DFT results

crystal, space group, method, remark, result
NbW3Se6Te2, Pm, PBE, doubtful: it includes the strain energy of another functional's geometry, formation energy -0.45 eV/atom
MnZnP4, P21/c, PBE, -, volume 20.5 Å³/atom